Computed values

With LDA, we obtain for GaAlSb2 (Pmm2) a hole effective mass m_h* harmonically averaged over directions of 0.081 m0.

With PBEsol, we obtain for SrCaTi2N4 (P4mm) a hole effective mass m_h* harmonically averaged over directions of 0.349 m0, a Voigt–Reuss–Hill shear modulus of 38.00 GPa, an E_VRH of 104.3 GPa, an elastic tensor component C11 of 182.6 GPa and an elastic tensor component C12 of 175.1 GPa.

Calculations on Ga5P3As2 (Imm2) with LDA yield a hole effective mass m_h* harmonically averaged over directions of 0.178 m0.

Calculations on MgGeF6 (Fm-3m) with r2SCAN (remark: doubtful) yield a hole effective mass m_h* harmonically averaged over directions of 2.778 m0.

Calculations on Cs2NaLiZn2O4 (Cm) with r2SCAN (remark: doubtful) yield a hole effective mass m_h* harmonically averaged over directions of 1.543 m0.

Calculations on Pb6ZnSe7 (I4/mmm) with r2SCAN (remark: doubtful) yield a hole effective mass m_h* harmonically averaged over directions of 0.265 m0.

With AM05, we obtain for Al5As4Sb (I-4m2) (remark: doubtful) a hole effective mass m_h* harmonically averaged over directions of 0.239 m0.

Calculations on Al2Ga2N3P (Cm) with r2SCAN yield a hole effective mass m_h* harmonically averaged over directions of 0.366 m0, an ω_max(Γ) of the simulation cell of 635.9 1/cm and a Ga4N3P–Al4N3P mixing energy (Cm endmembers as reference) of -30.46 meV atom⁻¹.

With TASK, we obtain for CaS2 (Immm) a hole effective mass m_h* harmonically averaged over directions of 0.532 m0.

Calculations on SrMg5P4 (P-3m1) with PBEsol yield a hole effective mass m_h* harmonically averaged over directions of 0.303 m0, a Voigt–Reuss–Hill shear modulus of 34.46 GPa, an E_VRH of 86.97 GPa, an elastic tensor component C11 of 111.7 GPa and an elastic tensor component C12 of 49.33 GPa.

Calculations on CuHg2BS4 (I-4) with LDA yield a hole effective mass m_h* harmonically averaged over directions of 0.178 m0.

Calculations on YSbO3 (R3m) with LDA (remark: doubtful) yield a hole effective mass m_h* harmonically averaged over directions of 2.103 m0.

With LDA, we obtain for CaTl2O2 (R-3m) a hole effective mass m_h* harmonically averaged over directions of 0.619 m0.

Calculations on SbScSeSTe (Cm) with HSE06+D3(BJ) yield a hole effective mass m_h* harmonically averaged over directions of 0.334 m0 and a SbScSe2Te–SbScS2Te mixing energy (Cm endmembers as reference) of 13.38 meV atom⁻¹.

With GLLB-SC, we obtain for Ba4AsSe2Br (P2/m) a hole effective mass m_h* harmonically averaged over directions of 0.596 m0.

With r2SCAN, we obtain for ScAsO4 (Pbcn) a hole effective mass m_h* harmonically averaged over directions of 4.185 m0 and an ω_max(Γ) of the simulation cell of 861.6 1/cm.

Calculations on Sr2AlTaO6 (C2/m) with r2SCAN (remark: doubtful) yield a hole effective mass m_h* harmonically averaged over directions of 1.139 m0.

With HSE06, we obtain for MgCd2HgO4 (Cmmm) (remark: doubtful) a hole effective mass m_h* harmonically averaged over directions of 0.733 m0.

With r2SCAN, we obtain for PbSb2SnO6 (R3) a hole effective mass m_h* harmonically averaged over directions of 1.417 m0, a Voigt–Reuss–Hill shear modulus of 15.71 GPa, an E_VRH of 42.99 GPa, a ν_H of 0.368 and a longitudinal wave velocity of the polycrystalline aggregate of 3.588 km s⁻¹.

With HSE06+D3(BJ), we obtain for TiAs2O6Br2 (P-3) (remark: doubtful) a hole effective mass m_h* harmonically averaged over directions of 2.522 m0.

Calculations on Rb2LiAlF6 (P-3m1) with r2SCAN yield a hole effective mass m_h* harmonically averaged over directions of 6.762 m0.

With r2SCAN, we obtain for scheelite LuNbO4 a hole effective mass m_h* harmonically averaged over directions of 2.060 m0 and an ω_max(Γ) of the simulation cell of 798.9 1/cm.

Calculations on Ba3Sc4O9 (R-3) with r2SCAN yield a hole effective mass m_h* harmonically averaged over directions of 1.395 m0.

With HLE16, we obtain for Mg2CuInS4 (I-42m) (remark: doubtful) a hole effective mass m_h* harmonically averaged over directions of 1.155 m0.

With HSE06, we obtain for cubic perovskite SnHfO3 a hole effective mass m_h* harmonically averaged over directions of 0.409 m0.

With PBEsol+D3(BJ), we obtain for CsPbBiI6 (P312) a hole effective mass m_h* harmonically averaged over directions of 7.714 m0.

Calculations on AgMgCuSe2 (P2/c) with r2SCAN yield a hole effective mass m_h* harmonically averaged over directions of 0.625 m0.

With revTPSS, we obtain for half-Heusler NbFeBi (F-43m) a hole effective mass m_h* harmonically averaged over directions of 0.945 m0.

With r2SCAN, we obtain for Cd2Zn3STe4 (R3m) a hole effective mass m_h* harmonically averaged over directions of 0.253 m0.

Calculations on Cs2AuSb (Cmcm) with r2SCAN yield a hole effective mass m_h* harmonically averaged over directions of 1.267 m0.

With r2SCAN, we obtain for BeCd2ZnS4 (R3m) a hole effective mass m_h* harmonically averaged over directions of 0.502 m0.

With TASK, we obtain for HgPAs (R3m) a hole effective mass m_h* harmonically averaged over directions of 0.281 m0.